Computed values

Crystal & Symmetry & Case & Method & Remark & Result \\
\hline
(010)-oriented CsVCl6 surface & C2/m, No. 12 & t_film = 6.9 Å & HSE03 & - & calculated min. direct gap 1.895 eV \\
Hf2ZrIn3 & - & (010)-oriented slab, approximately 13 Å in thickness, {110}-oriented in the parent tetragonal frame, tin in place of the outermost indium & r2SCAN & doubtful & DOS near EF (about ±0.2 eV) 0.588 states/eV per atom \\
Li4HfTi3Rh4Pb4 & P-43m, No. 215 & - & EV93 & - & E_onset (α = 10 μm⁻¹) 1.423 eV; reflectance R at λ = 589 nm 57.50 %; real part of the complex refractive index at 589 nm 4.895; extinction coefficient k at 589 nm 3.365; real part of the complex refractive index at 193 nm 1.262; extinction coefficient k at 193 nm 2.203 \\
Pd7AgSe2 & I4/mmm & neutral Pd vacancy (11-fold site), 30-atom cell, from the pure elements & SG4 & doubtful: it includes the strain energy of another functional's geometry & defect formation enthalpy ΔHf 0.98 eV \\
TaIrCo4 & F-43m, No. 216 & v(Co)^0 defect, cell size N_atoms = 24 & HISS & doubtful: the run may have ended in a false, metastable or unconverged electronic or spin state & DOS near EF (about ±0.4 eV) 0.214 states/eV per atom; electron spin polarization in an energy window around EF -43.73 %; total spin moment per cell 30.86 Bohr magnetons \\
LaRhGa & P4/nmm, No. 129 & - & mBEEF & - & DOS near EF (about ±0.2 eV) 0.769 states/eV per atom \\
Sn2Ge2SSe3 & Cm, No. 8 & - & r2SCAN & - & lattice parameter a 6.960 angstrom; lattice parameter b 4.021 angstrom; unit cell dimension c 14.61 angstrom; crystal density 5.360 g cm⁻³; average nearest-neighbor distance ⟨dNN⟩ 2.707 angstrom; avg. distance from S to its 6 NNs 2.893 angstrom \\
zinc-blende CdTe & F-43m & Sn substituting for Te, 1 in 16 & LDA & doubtful & total spin moment per cell 0.164 Bohr magnetons; largest atomic spin magnetic moment 0.040 Bohr magnetons \\
Nb3Te2 & I4/mmm, No. 139 & v(Nb)^0 defect (9-fold site), 25-atom host supercell, Te-rich regime & HSE06+D3(BJ) & doubtful: it includes the strain energy of another functional's geometry & defect formation enthalpy ΔHf 1.97 eV \\
NaZr2VF11 & C2/m & S substituting for F (site 4 of 5), 1 in 22 & HSE06 & - & calculated max. energy gap near EF 2.531 eV; calculated E_LUMO − E_HOMO 0.000 eV; total spin moment per cell 5 Bohr magnetons; largest atomic spin magnetic moment 2.333 Bohr magnetons \\
Zn2Sn2GeO8 & C2/m & - & PBEsol & - & electron band mass 0.27 m_e \\
Cd5B3O9Cl & Cm, No. 8 & v(O)^0 defect (site 2 of 5), 36-atom cell, chemical potentials of the pure elements & r2SCAN & - & defect formation enthalpy ΔHf 4.97 eV \\
Ge4C & C2/m, No. 12 & - & AM05 & - & DOS near EF (about ±0.2 eV) 0.061 states/eV per atom \\
Cd4Hg4S5Te3 & Pm, No. 6 & - & HSE06 & - & calculated E_LUMO − E_HOMO 0.140 eV; calculated max. energy gap near EF 0.402 eV \\
MoGaO4 & I41md, No. 109 & - & MACE-MPA-0 (machine-learned potential) & - & average volume per atom 11.1 Å³ per atom \\
CaPt5Sb & P-1, No. 2 & In(Sb) defect, 1 out of 6 & PBEsol & - & substitution energy 0.32 eV \\
Ca2Pt3PdSi4 & C222, No. 21 & Pd(Pt)^0 defect (4-fold site), 30-atom cell, chemical potentials of the pure elements & PBEsol & - & defect formation enthalpy ΔHf 0.38 eV \\
V3Al & Pm-3n & As substituting for Al, 12.5% As & r2SCAN & - & DOS near EF (about ±0.4 eV) 1.198 states/eV per atom; electron spin polarization in an energy window around EF -15.36 %; total spin moment per cell 12.06 Bohr magnetons; largest atomic spin magnetic moment 0.441 Bohr magnetons \\
Nb4W2C5 & C2 & - & r2SCAN & - & lattice parameter a 5.407 angstrom; lattice parameter b 9.499 angstrom; unit cell dimension c 5.379 angstrom; angle β between the conventional lattice vectors a and c 109.5 ° \\
CaAl4O7 & C2/c & Ge substituting for O (site 1 of 4), 1 in 28 & HSE06 & - & calculated max. energy gap near EF 2.558 eV; calculated E_LUMO − E_HOMO 2.558 eV \\
(110)-oriented IrRhZnSn surface & F-43m, No. 216 & t_film = 11.0 Å & TM & - & E_vac − EF 4.89 eV \\
(100)-oriented LaPtGa2Al surface & Imm2, No. 44 & t_film = 4.3 Å & HSE06 & - & E_vac − EF 3.95 eV \\
Y2Au3AgGa4 & P-4m2, No. 115 & v(Au)^0 defect (5-fold site), cell size N_atoms = 30 & HISS & - & DOS near EF (about ±0.4 eV) 0.385 states/eV per atom \\
Nb4GaC2 & R-3m, No. 166 & - & r²SCAN+SOC & - & DOS near EF (about ±0.4 eV) 0.424 states/eV per atom \\